Simulation summary

Compound  Case  Functional  Remark  Result
Si0.5Ge0.5(100) terminated with OH on the Si atom and H on the Ge atom of every dimer, on alternate sides of the row  reaction O-H* + MoO2Cl2 → O-MoO2Cl* + HCl, 1.22 nm² cell  HSE06-D3(BJ)//r2SCAN+rVV10  not checked against measurements; one random arrangement of the alloy  reaction energy from the separated reactants to the adsorbed products -0.66 eV; ΔE_rxn (separated reactants → separated products) -0.55 eV; gaseous product desorption energy 0.11 eV
amorphous SiO2 film surface with an areal OH density of 4.1/nm²  reaction O-H* + Co(iPr-amd)2 → O-Co(iPr-amd)* + HiPr-amd (Co(iPr-amd)2 = bis(N,N'-diisopropylacetamidinato)cobalt), 1.45 nm² cell  optB88-vdW//r2SCAN+rVV10  not checked against measurements; one patch of a glass that a learned potential made; the slab has a lower form  reaction energy between isolated reactants and isolated products, surface annealed -0.57 eV
amorphous HfO2 film surface with an areal OH density of 6.7/nm²  reaction [C4H9S]* + LaCp3 → C5H5* + [C4H9S]La(C5H5)2 (LaCp3 = tris(cyclopentadienyl)lanthanum) at a full inhibitor layer of butanethiol (bound by BuSH + OH* → C4H9S* + H2O; 3.3 per nm²), less one molecule per cell,, 1.19 nm² cell  rev-vdW-DF2//r2SCAN+rVV10  not checked against measurements; one patch of a glass that a learned potential made  ΔE_rxn (separated reactants → separated products) 1.95 eV
hydroxylated (-111) surface of monoclinic ZrO2, with 4.5 bridging OH groups per nm²  reaction Zr(NMe2)4 → Zr(NMe2)3* + NMe2* (Zr(NMe2)4 = tetrakis(dimethylamido)zirconium) at a full inhibitor layer of butanethiol (bound by BuSH + OH* → C4H9S* + H2O; 3.0 per nm²), less one molecule per cell,, 1.33 nm² cell  rev-vdW-DF2//r2SCAN+rVV10  not checked against measurements; in the adsorbed product the ligand only bridges to the surface  reaction energy from the separated reactants to the adsorbed products -1.51 eV
Cu(111) (clean surface)  reaction AlHMe2 → AlHMe* + Me* (AlHMe2 = hydridodimethylaluminium) at a full inhibitor layer of butanethiol (bound by BuSH → C4H9S* + ½ H2; 6.1 per nm²), 1.48 nm² cell  optB88-vdW//r2SCAN+rVV10  not checked against measurements; the inhibitors move aside, over an unknown barrier  reaction energy from the separated reactants to the adsorbed products 0.74 eV
W(110) (clean surface)  reaction [C6H6N]* + HfCpCl3 → Cl* + [C6H6N]Hf(C5H5)Cl2* (HfCpCl3 = trichloro(cyclopentadienyl)hafnium) at a full inhibitor layer of aniline (bound by aniline → C6H6N* + ½ H2; 2.7 per nm²), 1.48 nm² cell  rev-vdW-DF2//r2SCAN+rVV10  not checked against measurements  reaction energy from the separated reactants to the adsorbed products -0.71 eV
amorphous Al2O3 with 7.2 OH per nm²  reaction MoCl5 → MoCl4* + Cl* at a full inhibitor layer of phenylphosphonic acid (bound by PhPO3H2 + OH* → PC6H6O3* + H2O; 3.6 per nm²), less one molecule per cell,, 1.11 nm² cell  optB88-vdW//r2SCAN+rVV10  not checked against measurements; one patch of a glass that a learned potential made; the reference layer relaxed to a lower form; the slab has a lower form  reaction energy from the separated reactants to the adsorbed products 0.71 eV
distorted cubic TaN(100), bare  reaction C4H10O3P* + H2O → BuPO3H2 + OH* at a full inhibitor layer of butylphosphonic acid (bound by BuPO3H2 → PC4H10O3* + ½ H2; 5.2 per nm²), 1.54 nm² cell  rev-vdW-DF2//r2SCAN+rVV10  r2SCAN+rVV10 missed its lab check on layers' densities and losses; other bonds change too; the ideal slab's distortion is peculiar to this cell; the reference surface relaxed to a lower form  reaction energy from the separated reactants to the adsorbed products 0.14 eV